Calculated properties

We ran r²SCAN+rVV10 on ZnSb2F8 [C2/m] and found that its volume is 14.1 Å³ per atom.
We ran an optimally tuned hybrid (PBE-based, with a spin-orbit correction) on BaBe2Si2O7 [Pmn21] and found that its computed excess of the least direct gap over the band gap, by the optimally tuned hybrid is 0.35 eV.
We ran r2SCAN on AgAu5 [Cm] and found that its shear modulus is 25 GPa and its Young's modulus is 71 GPa.
We ran the study of adsorption in HSE06 (starting from r²SCAN's structures) on a Pt3Tl2(0001) slab [P6_3/mmc] and found that its adsorption energy of H by HSE06 is -0.92 eV, its adsorption energy of CO by HSE06 is -2.05 eV and its adsorption energy of H less that of CO by HSE06 is 1.13 eV.
We ran r2SCAN on defect chalcopyrite zinc gallium sulfide and found that its computed band gap is 2.93 eV.
We ran r²SCAN+rVV10 on neutral Vac_Zr in strontium zirconium selenide [Pnma] and found that its change of the net moment by a vacancy is 0.00 μB.
When In2Zr3Te6 [C2/m] is calculated with r²SCAN+rVV10, the bulk modulus is 33 GPa.
When TaMoB3 [Cmcm] is calculated with r2SCAN, the energy of formation is -0.64 eV per atom.
When NaNi3O5 [P2_1/m] is calculated with r2SCAN, the energy of formation is -1.16 eV per atom.
When Ba2LuCuO4 [P4/mmm] is calculated with r2SCAN, the volume is 18.6 Å³ per atom.
We ran the study of a defect (r²SCAN, against HSE06's band edges) on Si_i in Ca2Ge7O16 [P-4b2] and found that its defect's formation energy in mid-gap, under the growth that favours it is 2.29 eV and its interstitial's formation energy in mid-gap, from its element is -1.37 eV.
We ran r²SCAN+rVV10 on Zr4As3 [I-43d] and found that its volume is 19.2 Å³ per atom.